First-principles data

PBE run on Ni2InBi in Immm, #71, at the lattice parameters of Ni2InSb finished: density of states within about 0.2 eV of the Fermi energy = 0.569 states/eV per atom, average vF = 5.365 10⁵ m/s
PW91 run on Ta2CuAl in Pmmm, #47 finished: density of states within about 0.2 eV of the Fermi energy = 0.543 states/eV per atom
rev-vdW-DF2 run on GeSi7 in R3, -1% biaxial strain in the (0001) plane (remark: doubtful) finished: density of states within about 0.2 eV of the Fermi energy = 0.110 states/eV per atom
PBEsol run on Fe2CoPd5 in P4/mmm, #123, -1.5% (100) biaxial strain finished: density of states within about 0.2 eV of the Fermi energy = 0.717 states/eV per atom, spin polarization near the Fermi level = -57.61 %, largest single-site spin moment (m_max) = 3.090 μ_B, strain energy Es = 7.030 meV per atom, average in-plane stress (tensile positive) = -5.573 GPa
LDA run on CdMnSSe in R3m, #160 (remark: not the ground state; doubtful) finished: density of states within about 0.2 eV of the Fermi energy = 0.391 states/eV per atom, spin polarization near the Fermi level = 0.51 %
MS2 run on TiNiGeSi in Pmn21, #31 finished: density of states within about 0.2 eV of the Fermi energy = 0.290 states/eV per atom
WC run on CdZnO2 in P4/nmm, #129, at the lattice parameters of GeZnO2 finished: density of states within about 0.2 eV of the Fermi energy = 0.319 states/eV per atom
PBEsol run on InGa2Bi3 in P3m1, #156, +2.25% (10-10) biaxial strain finished: density of states within about 0.2 eV of the Fermi energy = 0.155 states/eV per atom